First-principles data

Crystal; Symmetry; Method; Energy of formation [eV/atom]
tetragonal Sr2Pd3AgAl4; P-4m2, #115; r²SCAN; -0.6
monoclinic Zr2Pd2P3; C2/m, #12; r²SCAN; -1.1
monoclinic Ba2ScCl7; P21, #4; r²SCAN+rVV10; -2.8
monoclinic KUSiO5; C2/c, #15; r²SCAN+U; -3.1
trigonal RbTlCr2O8; P-3, #147; r²SCAN; -1.7
tetragonal SrMgGaSn2; I-4m2, #119; r²SCAN; -0.4
tetragonal SrAu2F8; I-4, #82; r²SCAN; -2.1
tetragonal PaGeS4; I41/amd, #141; r²SCAN; -1.1
orthorhombic ordered Sr0.5Ca0.5Ir; Amm2, #38; r²SCAN; -0.4
Pd2Ag; C2/m; r²SCAN; 0.0
GdIn; P4/mmm; r²SCAN; -0.6
Ca11Bi10; I4/mmm; r²SCAN+rVV10; -1.0
orthorhombic RbAuUSeS2; Cmcm, #63; r²SCAN+rVV10; -1.3
tetragonal Ba2CoNbO6; I4/mmm, #139; r²SCAN+U; -2.8
tetragonal MgCoSn4; P4/mmm, #123; r²SCAN; 0.1
tetragonal Y5Zn4Al; P4/mmm, #123; r²SCAN; -0.4